{"compound": "La2Pd4Ga3Si", "space_group": "P-4m2", "method": "SevenNet-0 (machine-learned potential)", "stiffness matrix element C44 [GPa]": 19.21, "Poisson's ratio (Hill)": 0.426, "isotropic aggregate VP [km s⁻¹]": 3.871, "isotropic aggregate VS [km s⁻¹]": 1.387, "elastic Debye temperature θD [K]": 173.7}
{"compound": "Cu3FePdNi3", "space_group": "P4mm", "method": "EAM (force field)", "stiffness matrix element C44 [GPa]": 86.96, "Poisson's ratio (Hill)": 0.318, "isotropic aggregate VP [km s⁻¹]": 4.792, "isotropic aggregate VS [km s⁻¹]": 2.474, "elastic Debye temperature θD [K]": 361.0}
{"compound": "Ta2MnIn", "space_group": "P4/mmm", "system": "on the lattice of Hf2MnIn", "method": "r²SCAN", "stiffness matrix element C44 [GPa]": 24.89}
{"compound": "CaCuZnGe2", "space_group": "I-4m2", "method": "PET-OMat-S (machine-learned potential)", "stiffness matrix element C44 [GPa]": 38.44, "Poisson's ratio (Hill)": 0.268, "isotropic aggregate VP [km s⁻¹]": 4.596, "isotropic aggregate VS [km s⁻¹]": 2.589, "elastic Debye temperature θD [K]": 324.2}
{"compound": "Ru3PdGa4", "space_group": "R-3m", "method": "SevenNet-l3i5 (machine-learned potential)", "stiffness matrix element C44 [GPa]": 30.23, "Poisson's ratio (Hill)": 0.424, "isotropic aggregate VP [km s⁻¹]": 4.621, "isotropic aggregate VS [km s⁻¹]": 1.678, "elastic Debye temperature θD [K]": 234.1}
{"compound": "CoNiW2P4", "space_group": "P-3m1", "method": "SevenNet-0 (machine-learned potential)", "stiffness matrix element C44 [GPa]": 87.90, "Poisson's ratio (Hill)": 0.400}
{"compound": "TaZnAl2", "space_group": "I4/mmm", "method": "SevenNet-l3i5 (machine-learned potential)", "stiffness matrix element C44 [GPa]": 50.02, "Poisson's ratio (Hill)": 0.370, "isotropic aggregate VP [km s⁻¹]": 4.802, "isotropic aggregate VS [km s⁻¹]": 2.183, "elastic Debye temperature θD [K]": 293.0}
{"compound": "CdZn7Te8", "space_group": "P3m1", "method": "MACE-MPA-0 (machine-learned potential)", "stiffness matrix element C44 [GPa]": 16.38, "Poisson's ratio (Hill)": 0.311, "isotropic aggregate VP [km s⁻¹]": 3.630, "isotropic aggregate VS [km s⁻¹]": 1.901, "elastic Debye temperature θD [K]": 202.2}
{"compound": "NaRuO3", "space_group": "R-3c", "method": "SevenNet-l3i5 (machine-learned potential)", "remark": "not the ground state", "stiffness matrix element C44 [GPa]": 25.26, "highest Γ-point phonon frequency of the simulation cell [cm-1]": 636.6, "Poisson's ratio (Hill)": 0.376, "isotropic aggregate VP [km s⁻¹]": 6.222, "isotropic aggregate VS [km s⁻¹]": 2.773, "elastic Debye temperature θD [K]": 416.8}
{"compound": "rhombohedral dysprosium oxyfluoride", "method": "MACE-MPA-0 (machine-learned potential)", "stiffness matrix element C44 [GPa]": 88.51, "Poisson's ratio (Hill)": 0.293, "isotropic aggregate VP [km s⁻¹]": 5.461, "isotropic aggregate VS [km s⁻¹]": 2.956, "elastic Debye temperature θD [K]": 412.7}
{"compound": "HgAsSb", "space_group": "P3m1", "method": "vdW-DF3-opt1", "stiffness matrix element C44 [GPa]": 16.06, "Poisson's ratio (Hill)": 0.287, "isotropic aggregate VP [km s⁻¹]": 2.474, "isotropic aggregate VS [km s⁻¹]": 1.353, "elastic Debye temperature θD [K]": 151.8}
{"compound": "Sb8S9", "space_group": "R-3m", "method": "SevenNet-l3i5+D3(BJ) (machine-learned potential)", "stiffness matrix element C44 [GPa]": 32.29, "Poisson's ratio (Hill)": 0.325}
{"compound": "Hg2MgSTe2", "space_group": "I-4m2", "method": "PET-MAD-S 1.6 (machine-learned potential)", "stiffness matrix element C44 [GPa]": 11.20, "Poisson's ratio (Hill)": 0.391, "isotropic aggregate VP [km s⁻¹]": 2.946, "isotropic aggregate VS [km s⁻¹]": 1.246, "elastic Debye temperature θD [K]": 132.7}
{"compound": "ScPt2Cd", "space_group": "P4/mmm", "method": "PBEsol", "remark": "doubtful: differences from other cells or methods may come from unequal k-meshes, smearings or other settings", "stiffness matrix element C44 [GPa]": 64.72}
{"compound": "Sc2H2FBr3", "space_group": "P3m1", "method": "PET-MAD-S 1.6+D3(BJ) (machine-learned potential)", "stiffness matrix element C44 [GPa]": 9.84, "Poisson's ratio (Hill)": 0.260}
{"compound": "CuCoS2", "space_group": "P63/mmc", "method": "MACE-MPA-0 (machine-learned potential)", "stiffness matrix element C44 [GPa]": 22.75, "Poisson's ratio (Hill)": 0.316, "isotropic aggregate VP [km s⁻¹]": 5.101, "isotropic aggregate VS [km s⁻¹]": 2.645, "elastic Debye temperature θD [K]": 349.7}
{"compound": "Ga5AsSb4", "space_group": "I-4", "system": "at the lattice parameters of In5AsSb4", "method": "PBEsol", "stiffness matrix element C44 [GPa]": 25.47, "Poisson's ratio (Hill)": 0.046, "isotropic aggregate VP [km s⁻¹]": 3.246, "isotropic aggregate VS [km s⁻¹]": 2.239, "elastic Debye temperature θD [K]": 225.5}
{"compound": "SrAgTeCl", "space_group": "P4/nmm", "method": "PET-OMat-S (machine-learned potential)", "stiffness matrix element C44 [GPa]": 5.06, "Poisson's ratio (Hill)": 0.371}
{"compound": "Cr2Ir3", "space_group": "I4/mmm", "method": "SevenNet-l3i5 (machine-learned potential)", "stiffness matrix element C44 [GPa]": 203.4, "Poisson's ratio (Hill)": 0.317, "isotropic aggregate VP [km s⁻¹]": 5.178, "isotropic aggregate VS [km s⁻¹]": 2.679, "elastic Debye temperature θD [K]": 375.1}
{"compound": "Pd5Ag2Se", "space_group": "I4mm", "method": "PET-OMat-S (machine-learned potential)", "stiffness matrix element C44 [GPa]": 27.97, "Poisson's ratio (Hill)": 0.399}
{"compound": "Fe3Pt2Ni", "space_group": "P3m1", "method": "SevenNet-l3i5 (machine-learned potential)", "stiffness matrix element C44 [GPa]": 59.11, "Poisson's ratio (Hill)": 0.421, "isotropic aggregate VP [km s⁻¹]": 5.270, "isotropic aggregate VS [km s⁻¹]": 1.951, "elastic Debye temperature θD [K]": 276.1}
{"compound": "CuPN2", "space_group": "I-42d", "method": "PET-OMAD-S (machine-learned potential)", "stiffness matrix element C44 [GPa]": 114.8, "Poisson's ratio (Hill)": 0.306, "isotropic aggregate VP [km s⁻¹]": 8.045, "isotropic aggregate VS [km s⁻¹]": 4.256, "elastic Debye temperature θD [K]": 670.0}
{"compound": "In2GaPAs2", "space_group": "I-4m2", "method": "MACE-MPA-0 (machine-learned potential)", "stiffness matrix element C44 [GPa]": 38.35, "Poisson's ratio (Hill)": 0.311, "HV (empirical estimate) [GPa]": 3.910, "isotropic aggregate VP [km s⁻¹]": 4.358, "isotropic aggregate VS [km s⁻¹]": 2.281, "elastic Debye temperature θD [K]": 254.2}
{"compound": "PdNiSn", "space_group": "P-62m", "method": "MACE-MPA-0 (machine-learned potential)", "stiffness matrix element C44 [GPa]": 54.29, "Poisson's ratio (Hill)": 0.377, "isotropic aggregate VP [km s⁻¹]": 4.377, "isotropic aggregate VS [km s⁻¹]": 1.944, "elastic Debye temperature θD [K]": 259.9}